Simulation summary

Within r2SCAN+rVV10, the reaction O-H* + Sn(NMe2)4 → O-Sn(NMe2)3* + HNMe2 (first ligand exchange) on α-cristobalite SiO2(101) with single silanols (one OH per surface Si) at 4.9 per nm² (1.63 nm² cell) (remark: this method missed its lab check on barriers; no saddle was found; the barrier from the intact adsorbed state is unknown) is found to have a barrier height with respect to the start of the path of 0.00 eV and an overall barrier height, largest energy difference between any state and a later, higher one, counting desorption of 0.67 eV.
The reaction SiHCl3(g) → SiHCl2* + Cl* (dissociative adsorption) at two neighbouring rebonded atoms at a step's foot (bare Si and bare Si) on otherwise H-passivated Si(001)-2×1 surface with rebonded SB steps (4.73 nm² cell) was studied in rev-vdW-DF2//r2SCAN+rVV10 (remark: r2SCAN+rVV10 missed its lab check on barriers; a barrierless path may exist; a lower path may exist), where its activation energy with respect to the adsorbed reactant equals 0.15 eV, its energy of the transition state above the separated reactants equals -0.26 eV, its reverse reaction barrier equals 2.27 eV and its overall barrier height, largest energy difference between any state and a later, higher one equals 0.15 eV.